optB88-vdW//rev-vdW-DF2 run on an adlayer of CO on Al-terminated D023-ZrAl3(110), 1.47 nm² cell (remark: not checked against measurements; at best metastable in rev-vdW-DF2; a forced packing, past saturation) finished: mean adsorption energy per adsorbate (negative if bound) (14.3 per nm²) = -0.55 eV, mean adsorption energy per adsorbate (negative if bound) (16.3 per nm²) = -0.39 eV
r2SCAN meta-GGA run on HfB2 in P6/mmm, no. 191, vacancy-mediated Mn diffusion, substitutional on the Hf site, paired with a Hf vacancy, chemical potentials limited by the elemental phases or spontaneous vacancy formation, competing compounds neglected (remark: this method missed its lab check; may not be converged with the cell's size; diffusion in real samples may be far faster) finished: activation energy of diffusion with equilibrium vacancies (Hf-rich) = 10.20 eV, activation energy of diffusion with equilibrium vacancies (B-rich) = 6.99 eV
r2SCAN+rVV10 run on vacuum-separated HfO2 (112) slab containing 8 cation planes and constructed from the tetragonal structure (space group P42/nmc), indices referred to a 3.6 × 3.6 × 5.2 Å cell, 3 O adsorbed as peroxide per 36 Å² surface cell on each side (remark: not checked against measurements; it may have no barrier to the lower form; only metastable) finished: magnitude of the shear surface stress along the cell's 5.04 Å edge = 0.01 N/m
DFT (PBEsol) run on (110)-oriented silicon with hydrogen surface termination outside the reaction site, band of the bend of SiH bonded to Ge and two Si (mixed with the wag of PH2 bonded to Ge; 3 modes per cell) at the reacting site after the step PH3(g) → PH2* + H* (at two bonded surface atoms (bare Ge and bare Ge)), A_cell = 1.3 nm² (remark: the product may have lower forms) finished: harmonic wavenumber (intensity-weighted mean) = 598 cm-1
transition-state theory with Eckart tunneling on ωB97M-V//ωB97X-D3(BJ) run on gas-phase reaction GeCl3OCH3 + CH3OH → GeCl2(OCH3)2 + HCl (remark: this method missed its lab check on rates) finished: log10 of the rate constant in cm³ molecule⁻¹ s⁻¹ (100 °C, high-pressure limit) = -23.6, log10 of the rate constant in cm³ molecule⁻¹ s⁻¹ (200 °C, high-pressure limit) = -21.8, log10 of the rate constant in cm³ molecule⁻¹ s⁻¹ (300 °C, high-pressure limit) = -20.6, log10 of the rate constant in cm³ molecule⁻¹ s⁻¹ (400 °C, high-pressure limit) = -19.7
binary-encounter-Bethe (BEB) theory on G0W0 levels//ωB97X-D3(BJ) run on gaseous Rh(C5Me5)(C2H4), name: (ethylene)(pentamethylcyclopentadienyl)rhodium (remark: not checked against measurements) finished: total electron-impact ionization cross section at 50 eV = 40.0 Å², total electron-impact ionization cross section at 70 eV = 41.7 Å², total electron-impact ionization cross section at 100 eV = 40.2 Å², total electron-impact ionization cross section at 200 eV = 31.6 Å², total electron-impact ionization cross section at 500 eV = 18.4 Å², total electron-impact ionization cross section at 1000 eV = 11.1 Å²
PBE0-D4//rev-vdW-DF2 run on the sublimation Al2(hmds)2(Me)2(NH2)2(s) → Al2(hmds)2(Me)2(NH2)2(g), molecular crystal, space group P21/c, 2 formula units per primitive cell, hypothetical packing copied from the Ga analogue (remark: the same calculation in rev-vdW-DF2 missed its lab check on differences between like compounds) finished: static sublimation energy (no vibrations) = 136.5 kJ/mol, sublimation enthalpy at 298 K = 132.1 kJ/mol, D4 dispersion part of the static sublimation energy = 153.5 kJ/mol
r2SCAN with half a core hole run on amorphous In-Ga-Zn-O (In:Ga:Zn = 3:2:1), O atom (neighbours In at 2.02 Å (which has 4 O), In at 2.07 Å (5 O), In at 2.19 Å (5 O); 2.58 Å from the defect) at an O vacancy (charge +2; the missing O was bonded to 4 In; nearest metals In at 2.3 Å, In at 2.5 Å, In at 2.6 Å, In at 2.9 Å and In at 3.2 Å), 1 eV smearing, energy calibration from the experimental ZnO peak position (remark: such values missed their lab check; a learned potential made the glass) finished: onset of the O K-edge absorption (where the cross-section reaches 0.25 Mb) = 530.52 eV, centroid of the O K-edge absorption (over 528 to 548 eV) = 538.15 eV, peak energy of the O K-edge absorption (1st of 3 peaks) = 532.5 eV, peak energy of the O K-edge absorption (2nd of 3 peaks) = 536.0 eV, peak energy of the O K-edge absorption (3rd of 3 peaks) = 540.1 eV
r2SCAN meta-GGA run on amorphous-phase InGaZnO4, O atom (bonded to 1 Ga and 3 Zn; 2.88 Å from the defect) at an O vacancy with one H 2.3 Å away (charge +1; as H on metal; the missing O was bonded to 1 In, 1 Ga and 2 Zn; the metals nearest to the vacant site are Ga at 2.0 Å, Zn at 2.2 Å, Zn at 2.4 Å, In at 3.0 Å and Ga at 3.1 Å) (remark: such values missed their lab check; a learned potential made the glass) finished: quadrupole coupling C_Q of ¹⁷O = 1.48 MHz, field-gradient asymmetry η = 0.68
DD-r2SCAN + one-dimensional multiphonon theory with HSE06 coupling run on wurtzite GaN, Al_{Ga}–V_{N} complex, total magnetic moment 1 μB for q = +2 and 0 μB for q = +1 (remark: one charge is never the lowest (negative U); the pair isn't bound at some charges; from an extrapolated curve; other routes probably dominate; such values missed their lab check badly, and real capture can be far faster) finished: direct multiphonon capture cross-section at 300 K (electron capture at charge +2) = 5.8e-23 cm²
ωB97M-V//ωB97X-D3(BJ) run on gas-phase ion-pair formation e⁻ + Cu(acac)(C2Me2) → Cu(acac)⁻ + MeC≡CMe⁺ + e⁻, C2Me2: 2-butyne, acac: acetylacetonato (remark: not checked against measurements) finished: thermochemical threshold energy at 0 K = 10.46 eV
r2SCAN ΔSCF on r2SCAN+rVV10 geometries run on bare (001) surface of C54-TiSi2, surface Ti atom (bonded to 8 Si, and to Br and Ti of the adsorbate; level with the adsorbate-free surface's top heavy atom; one of 2 alike) beside intact adsorbed TiBr4, surface coverage 0.64 nm⁻² (remark: its lab check passed, but had no case like this; the thin slab distorts; the surface is metastable, as it has a lower form; partly dissociated, with a bond stretched by over 18%) finished: core-level Ti 2p3/2 binding-energy shift (relative to the substrate's own line) = 0.60 eV, initial-state part of the Ti 2p3/2 shift (relative to the substrate's own line) = 0.90 eV, final-state (screening) part of the Ti 2p3/2 shift (relative to the substrate's own line) = -0.30 eV